DFT results

MgLiFrTe2 (space group #119), Mg_Li^{×}, calculated in a cell of 25 atoms; HSE06; calculated widest gap near the Fermi level: 3.063 eV; calculated gap between filled and empty levels: 0.000 eV
CsRb2MgBr5 (space group Immm), (100) surface, 5.2 Å film; HSE06; calculated band gap: 4.78 eV
GaIn5Ca2 (space group #139), Sn_In (next to 4 Ca, 2 Ga and 6 In), 1 of 20 replaced; HSE06; density of states within about 0.4 eV of the Fermi level: 0.428 states/eV per atom
Cr3Mo4 (space group #139), Fe_Cr (8-fold site), 1 of 15 replaced; r2SCAN; substitution energy: 0.27 eV
NbTaGe (001) (space group #62), 8.4-Å-thick slab; PBEsol; density of states within about 0.2 eV of the Fermi level: 0.611 states/eV per atom
MgCrGaS4 (space group Imma); PBEsol; largest spin moment on one atom: 2.724 μB
Al4Ni2Mn (space group #166), Zn_Ni, 1 of 8 replaced; HSE06 (remark: doubtful: it includes the strain energy of another functional's geometry); substitution energy: 2.46 eV
Fe6BSiGe (space group #174); PBEsol; calculated band gap: 0.00 eV
Sr2Cu4GeP3 (space group P-4m2), neutral Sr vacancy, 40-atom cell; r2SCAN; density of states within about 0.4 eV of the Fermi level: 0.335 states/eV per atom
CrW2Se4Te2 (space group #156), As_Se (site 1 of 4), 1 of 16 replaced; v2-sregTM (remark: doubtful: the moment doesn't fit the electron count, so bands are partly filled on this k-mesh); net spin moment of the cell: 8.686 μB; largest spin moment on one atom: 2.599 μB
SnGeO4 (100) (space group #47), 7.6-Å-thick slab; HSE06; surface energy: 1.85 J/m²
Zr4N3 (100) (space group #139), 9.1-Å-thick slab; HSE06; calculated band gap: 0.00 eV
Cd2SSe (space group #160); r2SCAN; lattice constant a: 4.244 Å; lattice constant c: 83.30 Å
Mg2BeSeS2 (space group #8); PBEsol (remark: doubtful); mean electron effective mass: 0.42 electron masses
GaAl2InBP5 (space group #8); mBEEF (remark: doubtful: it includes the strain energy of another functional's geometry); formation energy: -0.33 eV per atom
Zn2KRb3Ge2 (space group #6), Cs_Rb (site 3 of 3), 1 of 12 replaced; r2SCAN+rVV10; substitution energy: -0.05 eV
CuGa7Te9 (space group #1), two solute atoms far from each other; PET-OMat-S (machine-learned potential) (remark: doubtful: the cells may differ in a second way, such as a distortion that only some of them made, so their differences needn't come from the stated change); interaction energy of the pair (negative for attraction): -2.108 eV
Ga6AlAsSb6 (space group R3m); HSE06; density of states within about 0.4 eV of the Fermi level: 0.028 states/eV per atom
Ni3Pt4Ta2 (001) (space group #12), 7.5-Å-thick slab; SG4; density of states within about 0.2 eV of the Fermi level: 0.988 states/eV per atom
Sc3As2S (001) (space group #71), 11.3-Å-thick slab; HSE06 (remark: doubtful: it includes the strain energy of another functional's geometry); surface energy: 1.53 J/m²
CdMg2Te3 (space group #9), Bi_Te (site 1 of 3), 1 of 18 replaced; r2SCAN+D3(BJ); calculated widest gap near the Fermi level: 1.316 eV; calculated gap between filled and empty levels: 0.338 eV
Pt4Pd2FeCr (space group #123); r2SCAN; density of states within about 0.4 eV of the Fermi level: 0.907 states/eV per atom; spin polarisation near the Fermi level: 22.48 %; largest spin moment on one atom: 3.530 μB; energy of mixing from CrFePt6 and CrFePd6 in the P4/mmm structure: -14.99 meV/atom
Cs2Ge3Te5 (010) (space group #12), 8.7-Å-thick slab; AM05 (remark: doubtful: it includes the strain energy of another functional's geometry); surface energy: 0.20 J/m²
Au8Pt (001) (space group #139), 8.1-Å-thick slab; PBEsol; density of states within about 0.2 eV of the Fermi level: 0.300 states/eV per atom
YWO4 (space group Cmmm), (010) surface, 3.4 Å film; HSE06; calculated band gap: 0.00 eV
In5Lu3 (space group #65); OFR2; density of states within about 0.4 eV of the Fermi level: 0.507 states/eV per atom
Rh4ScLa2P3 (space group #115); r2SCAN+D3(BJ); density of states within about 0.4 eV of the Fermi level: 0.538 states/eV per atom
Ni6HfSi6 (10-11) (space group #191), 11.1-Å-thick slab; SOGGA; work function: 4.91 eV
Bi2CuY (space group #129); r2SCAN+D3(BJ) (remark: doubtful); density of states within about 0.2 eV of the Fermi level: 0.309 states/eV per atom
Ru2SrGeAs (space group #107), V_Sr^{×}, calculated in a cell of 25 atoms; HSE06; density of states within about 0.4 eV of the Fermi level: 0.404 states/eV per atom
NbTe5 (space group #63), Hf_Nb, 1 of 6 replaced; MACE-MPA-0 (machine-learned potential) (remark: doubtful: it includes the strain energy of another functional's geometry); substitution energy: -1.12 eV
Al5Ag4 (space group #12), Pb_Ag (next to 5 Ag and 7 Al), 1 of 12 replaced; r2SCAN; lattice constant a: 9.040 Å; lattice constant b: 3.058 Å; lattice constant c: 11.94 Å; mean distance from the doped site to its 12 nearest neighbours: 3.050 Å; change in volume per atom: 3.874 %